According to dielectric-dependent r²SCAN hybrid on r²SCAN geometries, the 90° partial dislocation of Shockley type in cubic zinc monoselenide in F-43m (dislocation with b = 1/6⟨112⟩ lying along ⟨110⟩ in the (111) slip plane, lowest-lying core structure located, periodic dipole model, 19 Å between cores) (remark: not checked against measurements; a split core, whose energy depends on the cell) has an average line energy of the Se- and Zn-terminated dislocation cores, sum of core, elastic strain and fault terms of 0.524 eV/Å.

At the RPBE on PBEsol geometries level, the Lomer dislocation in cubic aluminium in Fm-3m (Burgers vector 1/2⟨110⟩, line along ⟨110⟩, glide plane (001), core structure: spread on (001), dipole array with cores 42 Å apart) (remark: not checked against measurements) shows a dislocation energy per unit length, including core and elastic contributions of 0.726 eV/Å.